Computed values

formula	space group	case	theory	surface energy [J m-2]
AgAlTe2	I-42d	(101) surface	r²SCAN+rVV10	0.45